First-principles data

| compound | space group | theory | small-sphere absorption in water over the 400–700 nm range [μm²/μm³] | small-sphere absorption in water over the 700–1350 nm range [μm²/μm³] |
|---|---|---|---|---|
| SrRh2Sn2 | P4/nmm | r2SCAN meta-GGA | 29 | 5.4 |
| monoclinic Al3Ga2Hf2 | C2/m | r2SCAN meta-GGA | 10 | 4.3 |
| orthorhombic BIr2Mg2 | Cmmm | r2SCAN meta-GGA | 19 | 7.9 |
| monoclinic BeLa2NSi | P2_1/m | r2SCAN meta-GGA | 17 | 7.4 |
| monoclinic AgGa6Pd2 | C2/m | r2SCAN meta-GGA | 11 | 4.0 |
| trigonal GaLaNiPd | P-3m1 | r2SCAN meta-GGA | 20 | 7.0 |
| rhombohedral La4Se3 | R-3m | r2SCAN+rVV10 | 33 | 12 |
| tetragonal AgPd3Ti2 | P4mm | r2SCAN meta-GGA | 9.6 | 5.2 |
| TiPd5In2 | I4/mmm | r2SCAN meta-GGA | 11 | 3.3 |
| rhombohedral Ba2Bi2In15 | R-3m | r2SCAN meta-GGA | 8.4 | 2.2 |
| monoclinic GePtTe4 | C2/m | r2SCAN+rVV10 | 14 | 3.3 |
| tetragonal Nb2S | P4/nmm | r2SCAN+rVV10 | 14 | 4.3 |
| tetragonal Ir2NbSrTi | I-4m2 | r2SCAN meta-GGA | 14 | 7.1 |
| tetragonal As5SbSn4 | I4/mmm | r2SCAN meta-GGA | 6.4 | 3.1 |
| tetragonal Pd4Pt4Sn | I4/mmm | r2SCAN meta-GGA | 16 | 3.3 |
| Sr2MnFeO6 | Fm-3m | r2SCAN+U | 10 | 24 |
| Y2Pt4Ge3Si | P-4m2 | r2SCAN meta-GGA | 19 | 7.6 |
| orthorhombic AuZn2Zr | Cmcm | r2SCAN meta-GGA | 15 | 5.1 |
| orthorhombic Al4PdSc | Cmcm | r2SCAN meta-GGA | 11 | 4.0 |
| trigonal Ca2PdZn6 | P-3m1 | r2SCAN meta-GGA | 20 | 3.0 |
| tetragonal Al2MoZn | I4/mmm | r2SCAN meta-GGA | 5.4 | 2.0 |
| orthorhombic Ca4CuGa3 | Pmm2 | r2SCAN meta-GGA | 32 | 6.3 |
| rhombohedral AgCSc2 | R-3m | r2SCAN meta-GGA | 21 | 8.0 |
| rhombohedral Ir3NiSc2 | R-3m | r2SCAN meta-GGA | 11 | 3.4 |
| YSc2ZrSb2 | I4mm | r2SCAN meta-GGA | 15 | 6.7 |
| rhombohedral Au2IrSc4 | R-3m | r2SCAN meta-GGA | 22 | 5.5 |
| hexagonal Ag4BaSn6 | P-6m2 | r2SCAN meta-GGA | 13 | 2.6 |
| Sc2Ag2Zn15 | R-3m | r2SCAN meta-GGA | 12 | 5.1 |
| Hf2NbNi | P4/mmm | r2SCAN meta-GGA | 17 | 3.4 |
| cubic HfRu2Sc | Fm-3m | r2SCAN meta-GGA | 12 | 7.9 |
| tetragonal B2CCu2Y | I4/mmm | r2SCAN meta-GGA | 19 | 10 |
| monoclinic Ni2Sc2Zr3 | C2/m | r2SCAN meta-GGA | 16 | 4.6 |